First-principles data

compound & symmetry & system & functional & remark & result \\
\hline
triclinic ordered ZnTe$_{0.4}$S$_{0.2}$Se$_{0.4}$ & P1 & P1 chemical order, 39% hetero-pairs & r²SCAN & - & formation energy -0.74 eV/atom \\
orthorhombic Ti$_2$TaAl$_3$ & Cmmm & - & GGA-PBEsol & - & reflectivity at 589 nm 52.20 %; 589 nm refractive index 3.076; k (589 nm) 3.021; 193 nm refractive index 1.969; k (193 nm) 2.763 \\
trigonal divanadium carbide & P$\bar{3}$m1 & - & DFT-LDA & - & electronic DOS in a window of about ±0.2 eV centered on the Fermi energy 0.549 states/eV per atom \\
monoclinic Co$_2$NiCu & P2$_1$/m & +3% [100] uniaxial strain & GGA-PBEsol & - & a 4.419 angstrom; lattice constant b 2.429 angstrom; lattice constant c 8.110 angstrom; theoretical density 9.277 g/cc; ⟨d$_{NN}$⟩ 2.426 angstrom; shortest Co–X distance (X in the first shell) 2.423 angstrom \\
tetragonal Mg$_4$Ta$_2$Pd$_3$Pt$_3$ & P4/mmm & - & GGA-PBEsol & - & volume 15.6 A^3/atom \\
CaAuAs & P-6m2 & +1.2% uniaxial strain along [1-100] & MACE-MPA-0 (machine-learned potential) & - & volume 23.1 A^3/atom \\
tetragonal Sr$_2$Ti$_2$Sb$_2$OF$_2$ & I4/mmm & biaxial ε$_∥$ = +1.5%, (001) plane & GGA-PBEsol & - & volume 19.3 A^3/atom \\
Al4N2AsSb & Pmm2 & - & HSE & - & wavenumber of the lowest-lying optical phonon at the Brillouin zone centre (negative if imaginary) 69.54 1/cm \\
rhombohedral W$_6$Ru$_7$ & R$\bar{3}$m & - & GGA-PBEsol & - & calculated E$_g$ 0.00 eV \\
tetragonal Sc$_3$AuIn$_2$ & P4/mmm & - & TPSS & - & formation energy -0.57 eV/atom \\
monoclinic Te$_2$AsPCl$_2$ & Cm & - & HSE06+D3(BJ) & - & calculated E$_g$ 1.26 eV \\
CsBiS2 & R3m & - & r²SCAN & - & formation energy -0.89 eV/atom \\
orthorhombic SrAg$_2$GeS$_4$ & Pmn2$_1$ & - & HSE & - & longest S–X distance (X = first-shell neighbor) 2.548 angstrom \\
tetragonal Sc$_4$CoCu$_3$ & P4/mmm & biaxial ε$_∥$ = -3.6%, (001) plane & WC & doubtful & maximum local spin moment 0.409 Bohr magnetons \\
Zn3Cd5S8 & Pm & - & HSE & - & a 7.026 angstrom; lattice constant b 4.021 angstrom; lattice constant c 13.42 angstrom; theoretical density 4.519 g/cc; ⟨d$_{NN}$⟩ 2.428 angstrom; cell angle beta (conventional cell) 100.4 ° \\
orthorhombic TaCu & Cmcm & - & GGA-PBEsol & - & volume 14.5 A^3/atom \\